Simulation summary

rev-vdW-DF2 predicts that breakdown of Ru(CH2CHCHCH)(CO)3 already adsorbed on ruthenium (0001) into Ru(CO)3* and CH2CHCHCH* (remark: this method missed its lab check; the barrier may be far too high, as the path may not begin at the reactant's lowest pose) has an ETS − EIS, with the adsorbed reactant as initial state of 0.56 eV.
RPBE//rev-vdW-DF2 predicts that dissociation of adsorbed Mo(CH3NCH2) into Mo* and CH3NCH2* on Mo(321) (remark: an earlier saddle may be higher) has an ETS − EIS, with the adsorbed reactant as initial state of 0.36 eV.
rev-vdW-DF2 gives the reaction CHC(O)CHC(C)O* → CC(O)CHC(C)O* + H* on Rh(211) (remark: this method missed its lab check) an ETS − EIS, with the adsorbed reactant as initial state of 0.54 eV.
RPBE//rev-vdW-DF2 gives the reaction H2O* → OH* + H* on Ir(111) precovered with 13.6 F per nm² (1.03 nm² cell) an ETS − EIS, with the adsorbed reactant as initial state of 1.98 eV, a reverse Ea relative to isolated adsorbed products of 0.52 eV and a TS energy shift, covered minus clean surface, gas-referenced of -0.02 eV.